Computed values

Within PBEsol+SOC, NiCo2 (Fd-3m) is found to have a magnetic moment of 1.35 Bohr magnetons per atom.
Within hybrid DFT (HSE06), K2VCl5Br (I4mm) (fixed Tl2VCl5Br cell) is found to have a magnetic moment of 0.11 Bohr magnetons per atom.
Within DFT (PBEsol), Fe4Ni2InGa (P-4m2) is found to have a magnetic moment of 1.22 Bohr magnetons per atom.
Fe3Ni (Pm-3n) was studied in DFT (r2SCAN), where its magnetic moment equals 2.28 Bohr magnetons per atom.